r2SCAN+rVV10 predicts that SrS<sub>2</sub>(100) with an YTaO<sub>4</sub>(11-1) overlayer has a work of separation of 1.23 J/m², a shortest distance across of 2.42 Å and an interface dipole of -0.0598 eV. r2SCAN+rVV10 predicts that CaNb<sub>2</sub>O<sub>4</sub>(011) with a hexagonal BN(0001) overlayer has a work of separation of 0.632 J/m², a shortest distance across of 2.46 Å and an interface dipole of -0.192 eV. r2SCAN+rVV10 gives Fm-3m TiN(100) on Pm-3m Ca3PN(100) (remark: this method failed a lab check: work of separation) a work of separation of 1.18 J/m². r2SCAN+rVV10 gives AgMg(110)/LaAlO<sub>3</sub>(10−10) (rhombohedral perovskite structure) (remark: this method failed a lab check: a work of adhesion's change between two substrates) a work of separation of 0.960 J/m², a work of adhesion (at most twice the metal's surface energy) of 0.963 J/m² and a contact angle of 96.7 degrees. r2SCAN+rVV10 predicts that MgF<sub>2</sub>(101) with a SrSb<sub>2</sub>O<sub>6</sub>(10-11) overlayer, lattice match 2 has a work of separation of 0.851 J/m², a shortest distance across of 2.02 Å and an interface dipole of -0.180 eV. r2SCAN+rVV10 gives P4/mmm CoPt(100) on F-43m GaN(110) (remark: this method failed a lab check: work of separation) a work of separation of 2.19 J/m². r2SCAN+rVV10 gives P42/nmc HfO2(100) on I41/amd TiO2(112) a work of separation of 1.30 J/m², a shortest distance across of 1.72 Å and an interface dipole of -0.904 eV. r2SCAN+rVV10 gives cubic LaAlO<sub>3</sub>(110) with a SrMg<sub>2</sub>As<sub>2</sub>(0001) overlayer a work of separation of 1.09 J/m², a shortest distance across of 1.96 Å and an interface dipole of 0.0219 eV. r2SCAN+rVV10 predicts that orthorhombic SrZrO<sub>3</sub>(010) with a CaS(100) overlayer has a work of separation of 1.69 J/m², a shortest distance across of 2.43 Å and an interface dipole of 0.527 eV. r2SCAN+rVV10 gives LaRh(010) with a PdSi(011) overlayer a work of separation of 2.60 J/m², a shortest distance across of 2.26 Å and a contact potential of 2.06 eV. r2SCAN+rVV10 predicts that Fm-3m SrS(100) on F-43m CdS(110) has a work of separation of 0.443 J/m², a shortest distance across of 2.70 Å and an interface dipole of -1.25 eV. r2SCAN+rVV10 predicts that Ba<sub>2</sub>SnO<sub>4</sub>(001) with a hexagonal CdS(10-10) overlayer has a work of separation of 0.681 J/m², a shortest distance across of 2.20 Å and an interface dipole of 2.61 eV.